Simulation summary

According to r2SCAN, Mo<sub>2</sub>GdKO<sub>6</sub> (#123) has a magnetic moment of 0.69 Bohr magnetons per atom.
At the PBEsol level, CuInO (#67) (remark: doubtful: the average over energy may be far from the value at the Fermi level itself, and can even change the other way) shows a N(E) within ~0.4 eV of E<sub>F</sub> of 0.163 states/eV per atom.